Calculated properties

GGA-PBEsol gives La3Al2 (Immm) a density of states N(E) averaged over approximately E_F ± 0.2 eV of 0.847 states/eV per atom, a Voigt–Reuss–Hill shear modulus of 26.44 GPa, a Young's modulus (Voigt–Reuss–Hill average) of 67.36 GPa, a free-carrier plasma energy averaged over all directions of 2.951 eV, a ⟨ρλ⟩ (orientational average) of 21.93 10⁻¹⁶ Ω m² and a ν_VRH of 0.274. optB88-vdW predicts that trigonal Co2 Ge1 Sn2 (P3̄m1, trigonal) (constrained to the Co₂Al₂Ge lattice) has a density of states N(E) averaged over approximately E_F ± 0.2 eV of 0.359 states/eV per atom. HSE06+D3(BJ) predicts that tetragonal Al4 Bi1 Sb3 (I4mm, tetragonal) has a density of states N(E) averaged over approximately E_F ± 0.2 eV of 0.130 states/eV per atom. HSE predicts that monoclinic Nb1 V2 Zn3 (C2/m, monoclinic) (constrained to the NbV₂Al₃ lattice) has a density of states N(E) averaged over approximately E_F ± 0.2 eV of 0.511 states/eV per atom. r²SCAN predicts that tetragonal Ag2 Ru1 Sc3 (P4/mmm, tetragonal) has a density of states N(E) averaged over approximately E_F ± 0.2 eV of 0.599 states/eV per atom. HSE gives Zr5Cr (Cmmm) a density of states N(E) averaged over approximately E_F ± 0.2 eV of 0.753 states/eV per atom, a spin polarization near the Fermi level of -11.13 % and a largest on-site spin moment of 3.842 μB. r²SCAN gives trigonal As1 Hf2 Ti2 (P3̄m1, trigonal) (remark: doubtful: the average over energy may be far from the value at the Fermi level itself, and can even change the other way) a density of states N(E) averaged over approximately E_F ± 0.2 eV of 0.748 states/eV per atom. OFR2 predicts that monoclinic Mo1 S4 Te1 (P2/m, monoclinic) has a density of states N(E) averaged over approximately E_F ± 0.2 eV of 0.234 states/eV per atom, a spin polarization near the Fermi level of 99.02 % and a largest on-site spin moment of 1.810 μB. HSEsol predicts that tetragonal Ti4 Zn1 (I4/mmm, tetragonal) (ε_biax = -1.2% in the (100) plane) has a density of states N(E) averaged over approximately E_F ± 0.2 eV of 0.741 states/eV per atom, an E(ε) − E(0) of 3.804 meV per atom and an avg. in-plane stress (+ = tension) of -3.301 GPa. HISS+SOC gives orthorhombic Cd1 La1 Y2 (Pmm2, orthorhombic) a density of states N(E) averaged over approximately E_F ± 0.2 eV of 0.893 states/eV per atom and an average Fermi velocity of 2.544 10⁵ m/s. r²SCAN gives BaAgIn2Ge (Imm2) (on the lattice of BaMgIn2Ge) a density of states N(E) averaged over approximately E_F ± 0.2 eV of 0.299 states/eV per atom, a free-carrier plasma energy averaged over all directions of 3.735 eV and a ⟨ρλ⟩ (orientational average) of 26.19 10⁻¹⁶ Ω m². GAM gives tetragonal Ag1 Sn1 Ti1 Zn1 (P4mm, tetragonal) a density of states N(E) averaged over approximately E_F ± 0.2 eV of 0.613 states/eV per atom and an average Fermi velocity of 3.026 10⁵ m/s. HISS predicts that orthorhombic C1 Ge4 Sn1 (Imm2, orthorhombic) (under 3 GPa) has a density of states N(E) averaged over approximately E_F ± 0.2 eV of 0.033 states/eV per atom. rev-vdW-DF2+SOC predicts that Co3AsTe4 (I-42m) has a density of states N(E) averaged over approximately E_F ± 0.2 eV of 1.325 states/eV per atom, a largest on-site spin moment of 1.272 μB and a maximum absolute site-resolved orbital moment m_orb of 0.163 μB. r2SCAN+SOC predicts that Heusler ScPd2Sn (Fm-3m) (+1% uniaxial strain along [001]) has a density of states N(E) averaged over approximately E_F ± 0.2 eV of 0.448 states/eV per atom and an average Fermi velocity of 5.236 10⁵ m/s. r2SCAN+D3(BJ)-ATM gives Cu2In (Cmcm) (+1.5% biaxial strain in the (001) plane, other dimensions held) a density of states N(E) averaged over approximately E_F ± 0.2 eV of 0.269 states/eV per atom, an E(ε) − E(0) of 3.847 meV per atom and an avg. in-plane stress (+ = tension) of 2.668 GPa. HSE predicts that Ru2Al3 (I4/mmm) (-1% uniaxial strain along [100]) has a density of states N(E) averaged over approximately E_F ± 0.2 eV of 0.182 states/eV per atom, an E(ε) − E(0) of 1.342 meV per atom and a σ (uniaxial, tension positive) of -3.229 GPa. PBEsol+SOC predicts that trigonal C1 N3 Ta2 W2 (P3m1, trigonal) has a density of states N(E) averaged over approximately E_F ± 0.2 eV of 0.251 states/eV per atom. HSE predicts that tetragonal Co2 Ga3 Mn1 (P4/mmm, tetragonal) (ε_biax = -2.4% in the (110) plane) has a density of states N(E) averaged over approximately E_F ± 0.2 eV of 0.256 states/eV per atom, a spin polarization near the Fermi level of -15.18 %, a largest on-site spin moment of 4.177 μB, an E(ε) − E(0) of 28.73 meV per atom and an avg. in-plane stress (+ = tension) of -9.081 GPa. mBEEF gives MnP-type PtGe a density of states N(E) averaged over approximately E_F ± 0.2 eV of 0.235 states/eV per atom. r2SCAN+rVV10 gives orthorhombic Ni1 Sc2 Zn1 (Amm2, orthorhombic) (constrained to the Y₂NiZn lattice) a density of states N(E) averaged over approximately E_F ± 0.2 eV of 0.991 states/eV per atom and an average Fermi velocity of 2.685 10⁵ m/s. GGA-PBEsol predicts that rhombohedral S3 Te1 (R3̄c, rhombohedral) has a density of states N(E) averaged over approximately E_F ± 0.2 eV of 0.490 states/eV per atom. HISS gives antiperovskite Er₃InC (remark: not the ground state) a density of states N(E) averaged over approximately E_F ± 0.2 eV of 0.072 states/eV per atom, a spin polarization near the Fermi level of 17.85 % and a largest on-site spin moment of 2.994 μB. SOGGA predicts that cubic Ba1 In3 Ru1 (Pm3̄m, cubic) has a density of states N(E) averaged over approximately E_F ± 0.2 eV of 0.600 states/eV per atom, a Voigt–Reuss–Hill shear modulus of 34.27 GPa, a Young's modulus (Voigt–Reuss–Hill average) of 88.54 GPa, a C11 of 184.2 GPa, a C12 of 14.19 GPa and a C44 of 16.65 GPa.